Computed values

[r2SCAN+rVV10] clean AlAs(110) surface, reaction Si2H6(g) → SiH3* + SiH3* (dissociative adsorption; SiH3 goes to the Al atom and SiH3 to the As atom) at two bonded surface atoms (bare Al and bare As), periodic cell with a 1.36 nm² cross section: TS bond length of the new Si-Al bond = 2.72 Å, TS bond length of the new Si-As bond = 2.52 Å, Si-Si distance at the transition state (a bond that the reaction breaks) = 2.58 Å, lower bound on the imaginary barrier frequency ω‡ = 232 cm⁻¹